{"formula": "Hf4MgN5", "sg": "I4/m, No. 87", "case": "(001) face, film thickness 8.9 Å", "xc": "DFT (PBEsol)", "near-Fermi-level density of states (DOS, window half-width ≈ 0.2 eV) [states/eV per atom]": 0.169}
{"formula": "Ni2PdCoFe2", "case": "(100)-oriented film, thickness t ≈ 11 Å (ordered-cell indices), Ir substitution at the outermost Ni sites", "xc": "r2SCAN meta-GGA", "near-Fermi-level density of states (DOS, window half-width ≈ 0.2 eV) [states/eV per atom]": 0.699, "spin polarization near the Fermi level [%]": -50.98, "largest single-site spin moment (m_max) [μ_B]": 3.227}